First-principles data

* Nb (space group Im-3m), -1.6% biaxial strain in the (110) plane: DFT (PBEsol) density of electronic states g(E) within roughly 0.2 eV on either side of the Fermi level 1.509 states/eV per atom, Fermi-surface average of v_F 5.611 10⁵ m/s, energy difference ΔE with respect to the unstrained lattice 5.161 meV atom⁻¹, mean biaxial stress (tension positive) -2.510 GPa
* monoclinic Ru2Co8Ni (space group No. 12): HSE06 hybrid DFT total magnetic moment per atom 1.75 Bohr magnetons per atom